{"compound": "orthorhombic CuCrVS4", "space_group": "Imma, No. 74", "method": "r²SCAN", "μ_Cu [μ_B]": -0.17, "μ_Cr [μ_B]": 2.74, "μ_V [μ_B]": 1.45}
{"compound": "rhombohedral Sc2Co2Ni15", "space_group": "R-3m, No. 166", "method": "r²SCAN", "μ_Sc [μ_B]": -0.18, "μ_Co [μ_B]": 1.98}
{"compound": "MgAgAs-type YbPdSb", "method": "r²SCAN", "μ_Yb [μ_B]": 0.46, "experimental value": "ordered moment 1.3 μB (for Yb, ordered state below about 1 K)"}
{"compound": "triclinic KPu(SO4)2", "space_group": "P-1, No. 2", "method": "r²SCAN+U", "μ_Pu [μ_B]": 4.53}
{"compound": "trigonal Fe5Co", "space_group": "P-3m1, No. 164", "method": "r²SCAN", "μ_Co [μ_B]": 1.95}
{"compound": "orthorhombic Fe3Ni2Rh3", "space_group": "Immm, No. 71", "method": "r²SCAN", "μ_Ni [μ_B]": 0.90}
{"compound": "EuRuCdH6", "space_group": "F-43m", "method": "r²SCAN", "μ_Eu [μ_B]": 6.64}
{"compound": "cubic Cu3WSe4", "space_group": "P-43m, No. 215", "method": "r²SCAN", "μ_Cu [μ_B]": 0.04, "μ_W [μ_B]": 0.50}
{"compound": "rutile rhodium dioxide", "method": "r²SCAN", "μ_Rh [μ_B]": 0.32, "μ_O [μ_B]": 0.15}
{"compound": "Sr3RhRu2O9", "space_group": "P-3m1", "method": "r²SCAN", "μ_Rh [μ_B]": 0.48, "μ_Ru [μ_B]": 1.41}
{"compound": "triclinic Ra2Cu2VF12", "space_group": "P-1, No. 2", "method": "r²SCAN+U", "μ_Cu [μ_B]": 0.79, "μ_V [μ_B]": -0.77}
{"compound": "monoclinic CeNp5P6", "space_group": "C2/m, No. 12", "method": "r²SCAN", "μ_Ce [μ_B]": -0.81}
{"compound": "cubic U3Sb4", "space_group": "I-43d, No. 220", "method": "r²SCAN+rVV10", "μ_Sb [μ_B]": -0.04}
{"compound": "rhombohedral MnWF6", "space_group": "R-3, No. 148", "method": "r²SCAN+U", "μ_Mn [μ_B]": 4.27, "μ_W [μ_B]": -0.95}
{"compound": "Sr12MgAu5", "space_group": "Immm", "method": "r²SCAN", "μ_Mg [μ_B]": 0.13}
{"compound": "RbUTeSe", "space_group": "R3m", "method": "r²SCAN+rVV10", "μ_U [μ_B]": 2.75, "μ_Te [μ_B]": -0.05, "μ_Se [μ_B]": -0.04}